Simulation summary

| compound | space group | system | theory | remark | result |
|---|---|---|---|---|---|
| N3S3F3(11-23) surface | R-3, rhombohedral | - | r²SCAN+rVV10 | - | surface formation energy 0.14 J m⁻² |
| Co4Al3Si | Im-3m | - | DFT (r2SCAN) | - | shear modulus of elasticity 131 GPa; tensile modulus 322 GPa |
| GaTaO4 | Pnc2, orthorhombic | substitutional nickel impurity at the gallium site (Ni_Ga) | the study of a defect (r²SCAN, against HSE06's band edges) | - | ΔH_f of the defect at E_F = E_VBM + E_g/2 in its most favorable growth limit 0.30 eV |
| Sc3As2S(103) surface | Immm, orthorhombic | - | DFT (r2SCAN) | - | electron work function 3.44 eV |
| SnSe15O32 | Cm, monoclinic | - | DD-r²SCANH with spin-orbit coupling | - | calculated band gap E_g 5.37 eV |
| Ta2Nb3 | Fmmm | - | DFT (r2SCAN) | - | magnetic moment 0.00 μ_B/atom |
| Nb2MoB2(100) surface | P4/mbm, tetragonal | - | DFT (r2SCAN) | - | electron work function 4.01 eV |
| Ba2Sn3O8 | C2/m, monoclinic | - | hybrid DFT (HSE06) | or more | minimum same-k energy spacing from the lowest conduction band to the next near the conduction band minimum in HSE06 3 eV |
| Y3SnN2(10-10) surface | P63/mmc, hexagonal | - | DFT (r2SCAN) | - | electron work function 2.79 eV |
| Mn4Fe3Al | Pmmm, orthorhombic | - | DFT (r2SCAN) | the magnetic order is undecided | maximum local magnetic moment 3.57 μ_B; J_s 0.00 T; modulus of the electron spin polarization P(E_F) 0.00 %; FM stabilisation energy against the most favourable competing order -37 meV per magnetic atom |
| LaYO3 | Ibca, orthorhombic | - | hybrid DFT (HSE06) | - | V/N 16.5 Å^3/atom |
| Bi7AlTi16O44 | P1, triclinic | - | r²SCANh | - | calculated band gap with SOC 3.47 eV; mass density 5.98 g cm⁻³; energy relative to competing phases 36 meV atom⁻¹ |
| MnFe3Al4 | P4/mmm, tetragonal | - | DFT (r2SCAN) | - | E_f -0.28 eV atom⁻¹ |
| MgZnO2 | Pna21 | (210) surface | r²SCAN+rVV10 | - | surface formation energy 1.50 J m⁻² |
| BiSb3F20 | C2, monoclinic | - | an optimally tuned hybrid (PBE-based) | - | short-range HFX fraction α_SR (tuned) 41.6 %; spread of the WF selected for tuning 0.56 Å² |
| InGeTe3 | R-3, rhombohedral | - | G₀W₀@r²SCAN | - | calculated G₀W₀ quasiparticle band gap 1.08 eV |